Computed values

Task: estimate the r²SCAN result for Mg3Rh2In7 (C2/c).
Answer: heat of formation -0.3 eV atom⁻¹

Task: estimate the r²SCAN result for filled skutterudite As₁₂CeFe₄.
Answer: heat of formation -0.3 eV atom⁻¹

Task: estimate the r²SCAN result for CoRh₃Zn₂ (P4/mmm).
Answer: heat of formation -0.3 eV atom⁻¹

Task: estimate the r²SCAN result for As₂BaNi₂ (C2/c).
Answer: heat of formation -0.7 eV atom⁻¹

Task: estimate the r²SCAN result for Sc6Ir5Pt (Cmmm).
Answer: heat of formation -1.1 eV atom⁻¹

Task: estimate the r²SCAN result for LaSnB12 (Fm-3m).
Answer: heat of formation -0.2 eV atom⁻¹

Task: estimate the r2SCAN+U+rVV10 result for Br₈Hg₃Mn (R3̄m).
Answer: heat of formation -0.7 eV atom⁻¹

Q: What does r²SCAN give for Li3ZnNb4O12 (P1)?
A: The heat of formation is -2.7 eV atom⁻¹.